- a-InGaZnO₄ model prepared by cooling at 270 K/ps, O atom (bonded to 2 In and 1 Ga; to 3 In and 1 Ga without the defect; 3.57 Å from the defect) at an O vacancy (charge 0; the missing O was bonded to 1 In, 1 Ga and 1 Zn; nearest metals Zn at 1.3 Å, Ga at 2.0 Å, In at 2.4 Å, Ga at 3.2 Å and Ga at 3.5 Å): DFT-r2SCAN (remark: not checked against measurements; a learned potential made the glass; with the core hole its sign may differ) O 1s XPS binding energy shift (initial-state approximation) referenced to the mean of all O sites in the defect-free film -0.23 eV, O 1s binding energy shift in the initial-state approximation, relative to the same atom without the defect -0.14 eV
- freestanding (111)-oriented monoclinic ZrO₂ (P21/c) thin film with a thickness of 5 cation layers, surface loading of 4 H₂O for every 49 Å² of each face: one-shot HSE06 on r2SCAN+rVV10 orbitals and geometries (remark: not checked against measurements) relative energy ΔE taking the bulk m-phase (P21/c) and isolated H₂O at 0 K as zero -21.7 meV per cation
- gas-phase reaction InCl2(OMe) → InCl2 + OMe: a collision-limit estimate on ωB97M-V//PBE0-D3(BJ) (remark: not checked against measurements) log10 of an upper bound on the high-pressure rate constant in s⁻¹ at 200 °C -12.3, log10 of an upper bound on the high-pressure rate constant in s⁻¹ at 300 °C -6.9, log10 of an upper bound on the high-pressure rate constant in s⁻¹ at 400 °C -3.2
- MgAl₂ intermetallic (space group I4₁/amd): DFT-PBEsol (remark: not checked against measurements) total Fermi surface area, summed over both spins 41.2 Å⁻², average Fermi velocity 12.0 ×10⁵ m/s, electronic density of states at the Fermi energy, N(EF) 0.409 states/(eV atom)
- ordered Hf₀.₅Zr₀.₅O₂ (space group Pc), Ga_{Hf}, polar orthorhombic phase, Hf and Zr in alternate (001) planes, charge -2, spin 1/2, about C1 symmetry, nucleus: Hf with 7 O at 2.01 to 2.28 Å, 3.57 Å from the atom with the most spin: r2SCAN on HSE06 geometries (remark: this charge is never the stable one) spin density integrated over the atom's Voronoi cell 0.012 electrons
- amorphous In-Ga-Zn oxide (In:Ga:Zn = 10:1:1), O atom (neighbours In at 2.13 Å (which has 5 O), In at 2.15 Å (6 O), In at 2.19 Å (5 O), Zn at 2.24 Å (4 O)), defect-free, quenched sample 2: HSE06 ΔSCF on r2SCAN geometries (remark: not checked against measurements; a learned potential made the glass) EB(O 1s) − ⟨EB(O 1s, defect-free film)⟩ 0.22 eV
- non-crystalline SiO₂ with 4.1 surface OH groups per square nanometer, reaction WF6 → WF5* + F* at a full inhibitor layer of acetic acid (bound by AcOH + OH* → C2H3O2* + H2O; 3.4 per nm²), 1.45 nm² of surface per supercell: HSE06-D3(BJ)//r2SCAN+rVV10 (remark: not checked against measurements; one patch of a glass that a learned potential made; other bonds change too; the slab has a lower form) ΔE, separated reactants → adsorbed products -0.14 eV
- low-k organosilicate glass (SiCOH) with a 1:1 CH3:Si ratio (Si₂₂C₂₂O₃₃H₆₆ supercell), one HCl molecule, bottleneck of one cell, d(center–nearest atom) = 1.66 Å in the unperturbed host, guest–host d_min = 1.85 Å for H···H: r2SCAN on r2SCAN+rVV10 geometries (remark: not checked against measurements; the glass is a bond-switching model; a lower path may be missing) bottleneck energy of the easiest permeation path through the glass, relative to the permeant in vacuum 0.30 eV, overall diffusion barrier along the optimal minimum-energy path (MEP) through the glass, referenced to the lowest-energy site 0.55 eV
- (100) surface of HfF₄ with one extra HfF₄ unit, ligand transfer F* + Al(CH3)3 → CH3* + AlF(CH3)2, which hands CH3 to the added Hf atom (originally bonded to 6 F), periodic surface cell, 1.52 nm² in area: HSE06-D3(BJ)//r2SCAN+rVV10 (remark: not checked against measurements) ΔE_ads before reaction (negative if bound) -1.44 eV, energy change of reaction, separated reactants to products after desorption 0.17 eV, energy change from the separated reactants to the products as adsorbed, desorption not included -1.83 eV, product desorption energy 2.01 eV
- cyclo[CCCCH(O)CH]* → CCHCH(O)CC* on Ru(10-15): rev-vdW-DF2 (remark: not checked against measurements) energy of reaction with all species adsorbed separately -0.70 eV
- beta-Ga₂O₃, Cᵢ, M_tot = 1 μ_B at q = +3, M_tot = 0 μ_B at q = +2, metastable state at q = +2: HISS (remark: one charge is never the lowest (negative U)) mass-weighted displacement ΔQ between charge states +3 and +2 5.70 amu^½ Å, largest atomic displacement between the +3 and +2 charge states 0.66 Å
- amorphous Si3N4 with 4.3 NH2 and 4.3 NH per nm², reaction [C6H5S]* + MoO2Cl2 → Cl* + [C6H5S]MoO2Cl at a full inhibitor layer of benzenethiol (bound by PhSH + NH2* → C6H5S* + NH3; 3.4 per nm²), less one molecule per cell,, 1.16 nm² cell, gas at 10 Pa: transition-state theory on ωB97M-V//r2SCAN+rVV10 (remark: not checked against measurements; its edge-sharing tetrahedra may be unusually reactive; one patch of a glass that a learned potential made; the slab has a lower form; with estimated vibrations) log10 of the forward rate constant from the adsorbed state (s⁻¹) at 400 °C -3.8
- Sr₄Ti₃O₁₀ (Ruddlesden-Popper), (001) film at -0.5% biaxial strain, space group Cmce, the ideal Ruddlesden-Popper cell's axes a ≤ b: DFT-PBEsol (remark: not checked against measurements) lattice parameter a 3.867 Å, lattice parameter b 3.867 Å, c-axis length 28.119 Å, cell volume divided by the number of formula units 210.26 Å³, average bond angle at anions shared by neighboring octahedra 175.6 deg
- tetragonal GeO₂, In_{Ge}: DFT-HSE06 (remark: not checked against measurements) E_ZPL (electron capture, initial charge 0) 3.58 eV, relaxation energy E_rel (electron capture, initial charge 0) 1.23 eV, average vibrational quantum for electron capture by a centre of charge 0 62 meV, lower limit on the Huang–Rhys factor for electron capture by a center of charge 0 19.7, classical electron capture barrier ΔEb (initial charge 0) 1.13 eV, photoluminescence peak energy for radiative recombination of a conduction-band electron with the defect in charge state 0 2.35 eV
- amorphous In-Ga-Zn oxide (In:Ga:Zn = 2:2:1), Ga atom (bonded to 6 O; 3.76 Å from the defect) at interstitial H (charge -1; as H on metal; nearest metals Zn at 1.9 Å, In at 1.9 Å, In at 2.1 Å, In at 3.2 Å and In at 3.3 Å): DFT-r2SCAN (remark: such values missed their lab check; a learned potential made the glass; usually not the lowest form at this charge) ⁷¹Ga quadrupole coupling C_Q (eQV_zz/h) 9.0 MHz, electric-field-gradient (EFG) asymmetry η 0.60
- an O vacancy with added NH near the interface of amorphous HfO2 on amorphous InGa3Zn2O8, 0.7 Å into the amorphous InGa3Zn2O8 from interface 1: DFT-r2SCAN (remark: one site in one model; a nearby site is lower; a lower state of another sort isn't counted; a lower structure may be missing; the passivant doesn't stay bonded at the defect; includes a wider rearrangement of the stack; not checked against measurements) defect passivation energy versus isolated N₂ and H₂ molecules, negative if exothermic, EF at mid-gap of amorphous InGa₃Zn₂O₈ 0.21 eV, passivation reaction energy using NH₃ as the source and giving off H₂ (negative for exothermic), with EF at mid-gap of amorphous InGa₃Zn₂O₈ 1.20 eV
- monoclinic HfO2 (space group P21/c), interstitial Cu, charge 0, spin 1/2, about C1 symmetry, nucleus: O with 1 Cu at 1.96 Å and 3 Hf at 2.11 to 2.16 Å, 1.96 Å from the atom with the most spin: DFT-HSE06 (remark: this charge is never the stable one) ¹⁷O principal hyperfine coupling constant (smallest in magnitude) -16.5 MHz, ¹⁷O A-tensor eigenvalue of intermediate magnitude -16.8 MHz, largest-magnitude principal value of the ¹⁷O hyperfine tensor -49.9 MHz, core spin-polarisation contribution to A_iso(¹⁷O) 8.85 MHz
- Ni₃Sn intermetallic (space group Pmmn), top surface (100), transport along [001], monocrystalline, completely diffuse boundary scattering, cell chosen with a < b: r2SCAN + a Boltzmann size-effect model (remark: not checked against measurements; its bulk resistivity comes from a calculation that missed its lab check) film resistivity ρ at t = 5 nm, T = 295 K 13.0 μΩ cm, film resistivity ρ at t = 10 nm, T = 295 K 10.6 μΩ cm, film resistivity ρ at t = 20 nm, T = 295 K 9.14 μΩ cm
- gaseous AlMe2(PH3), name: dimethyl(phosphine)aluminium: ωB97M-V//ωB97X-D3(BJ) Al 3p weight in the excess-electron MO of the relaxed anion 40 %, Al 3s weight in the excess-electron MO of the relaxed anion 26 %, H 1s weight in the excess-electron MO of the relaxed anion 11 %, C 2p weight in the excess-electron MO of the relaxed anion 6 %, fraction of the excess-electron orbital not spanned by the occupied free-atom shells at the anion equilibrium geometry 9 %, RMS radius of the excess-electron orbital in the relaxed anion 2.4 Å
- the gas-phase reaction Sr(NEt2)2 → Sr(NEt2) + NEt2: PBE0-D3(BJ) (remark: not checked against measurements) BDE at 298 K 249.5 kJ/mol, ΔS_rxn at 298 K and 1 bar 166 J/(mol K)
- Si–O bond cleavage by aqueous H₂PO₄⁻ in the low-k organosilicate cluster model Si(CH₃)(OH)₂-OSiH₃, explicit solvation by 3 further H2O, 1 mol dm⁻³ etchant, by an associative mechanism: ωB97M-V/SMD//B3LYP-D4 (remark: this method missed its lab check) maximum Gibbs energy rise from the reactants or any minimum to a later transition state at 25 °C 72.9 kJ/mol, log10(k_Eyring/s⁻¹) per bond at 25 °C with 1 mol/L etchant 0.0, decimal logarithm of the second-order Eyring rate coefficient per bond in dm³ mol⁻¹ s⁻¹ at 25 °C and infinite dilution 0.0
- polar orthorhombic (Pca21) HfO₂ with Sc on 3.12% of the cation sites and Nb on 3.12% of the cation sites, zero stress, single Hf₃₀ScNbO₆₄ SQS, homogeneous polarization switching via Pbcm, O ions crossing the cation planes: r2SCAN+rVV10 (remark: this method missed its lab check; real films switch at far lower fields) ideal coercive field from the steepest point of the switching energy profile, forward 17.3 MV/cm, intrinsic Ec from the steepest slope of the path (backward) 17.2 MV/cm
- gas-phase dissociative electron attachment e⁻ + Ir(MeCp)(CO) → Ir(CO) + MeCp⁻: B2GP-PLYP-D3(BJ)//ωB97X-D3(BJ) (remark: not checked against measurements; a ground state's spin is unsure) reaction threshold energy from thermochemistry at 0 K 1.62 eV
- SiO₂ on pseudomorphic Si₀.₇₅Ge₀.₂₅(001) with the in-plane lattice constant of Si, Si dangling bond (backed by two Si and one Ge, a centre of the Pb family) near the interface, 0.9 Å into the Si0.75Ge0.25 from interface 1, total charge 0, reaction: Si• + H2 → Si-H + H: RPBE (remark: one path at one site in one model; the released atom ends up bonded, not free; the same calculation in HSE06 missed its lab check) IS energy referenced to the separated reactants, neutral dangling bond and gas-phase H₂ 0.32 eV, relative energy of the transition state (zero: separated neutral dangling bond and H₂ gas molecule) 1.60 eV, total-energy change from separated reactants to separated products 1.33 eV
- W(110) (clean surface), reaction Ru(tmm)(CO)3 → C7H5O3Ru* + H* (by C-H scission; Ru(tmm)(CO)3 = tricarbonyl(trimethylenemethane)ruthenium) at a full inhibitor layer of ethanol (bound by EtOH → C2H5O* + ½ H2; 6.7 per nm²), 1.48 nm² of surface per supercell: rev-vdW-DF2//r2SCAN+rVV10 (remark: not checked against measurements; the inhibitors move aside, over an unknown barrier) ΔE, separated reactants → adsorbed products 1.83 eV
- non-crystalline Al₂O₃ carrying 7.2 OH per nm² of surface, O atom (in C2H4O; bonded to C, and to 2 Al of the surface) of reacted MeCHO (bonded to the surface, from which H2O came loose), adsorption density 0.90 nm⁻²: r2SCAN on r2SCAN+rVV10 geometries (remark: one small patch, and a learned potential made the glass; the surface is metastable, as it has a lower form; other products may be lower) ground-state Bader charge of O -1.41 e, net Bader charge of the core-ionized oxygen atom, core-hole charge included -0.82 e, ΔN_Bader of the adsorbate (core-hole state minus ground state, overestimates charge transfer) 0.26
- OH on Si(100)-(2×1) with each dimer atom capped by a single H, non-dissociative adsorption, θ = 0.85 nm⁻²: r2SCAN+rVV10 (remark: a bond of the surface opens) surface distortion energy 2.18 eV, ΔE_def of the adsorbate 0.01 eV, interaction energy of adsorbate and substrate frozen in their adsorbed geometries -4.76 eV, nonlocal vdW term of the adsorption energy -0.09 eV, zero-point energy change upon adsorption (ΔZPE) 0.13 eV, highest harmonic vibrational frequency of the adsorbate 3835 cm⁻¹
- TiO₂ in the rutile structure with Sn occupying 1 of the Ti sites in 8 formula units, (110) film clamped to the lattice of IrO2, space group P1, the ideal rutile cell's axes a ≤ b, single domain at 0 K and fixed strain: DFT-PBEsol (remark: the same calculation in r2SCAN+rVV10 missed its lab check; the cell is polar, so this may be a frozen ferroelectric's response; undoped rutile TiO2 comes out much too soft) min. principal dielectric constant (static) 92.3, intermediate principal static relative permittivity 155, largest principal static dielectric constant 370
- gaseous ZrH2Cl2⁻, doublet, anion of: dichlorodihydridozirconium: ωB97X-D3(BJ) net Hirshfeld charge on the Zr atom 0.20 e, Hirshfeld charge on each H atom -0.25 e, Hirshfeld charge on each Cl atom -0.35 e, Hirshfeld spin density on Zr 0.90, Hirshfeld spin population ρ_spin of each H 0.02, Hirshfeld spin population ρ_spin of each Cl 0.03
- 2H-phase WS₂ (P63/mmc) with 1.56% N-for-S substitution (dopant concentration 5.7×10²⁰ cm⁻³), non-SOC calculation, bulk layered phase, ordered array of charge-neutral dopants, undoped lattice constants from r2SCAN+rVV10: r2SCAN on r2SCAN+rVV10 geometries (remark: the same calculation in HSE06 missed its lab check) computed hole-induced band gap change in the pristine host (jellium model, equal carrier density) 0.007 eV, optical effective mass m*_opt of the dopant-free host with as many holes and a uniform neutralizing background 0.767 m_e, unscreened ħω_p (undoped host, same hole concentration in jellium) 1.02 eV
- an antiparallel bilayer of PtSe2 on HfSe2 in AbC AcB stacking, sites lettered from the bottom, anions in capitals, strained to a common lattice: rev-vdW-DF2 with spin-orbit coupling (remark: not checked against measurements) Ev(Γ) vs. top-surface vacuum level -5.486 eV, fraction of the VBM state localized on layer 1 from the bottom 93 %, fraction of the VBM state localized on layer 2 from the bottom 7 %, energy of the conduction band bottom at M with the top-side vacuum level set to zero -5.226 eV, projected weight of the lowest-energy conduction band state on layer 1 from the bottom 99 %, projected weight of the lowest-energy conduction band state on layer 2 from the bottom 1 %
- the gas-phase dissociation CHF=CH⁺ (rearranged) → C2HF⁺ + H, parent molecule: 2-fluorovinyl radical: ωB97M-V//ωB97X-D3(BJ) (remark: not checked against measurements) 0 K dissociation energy 4.51 eV